Computed values

## Ba2SrPbPt2O6 (Cm)
DFT (PBEsol) results
formation enthalpy: -1.74 eV/atom